First-principles data

With RPBE, we obtain for BiGaCu<sub>6</sub> (P-6m2) (+1% biaxial strain in (0001), no Poisson relaxation) an average DOS within approximately ±0.2 eV of the Fermi level of 0.311 states/eV per atom. Calculations on Fe9Ga2Si (I4/mmm) with PBE yield a ΔE<sub>f</sub> of -0.16 eV atom⁻¹.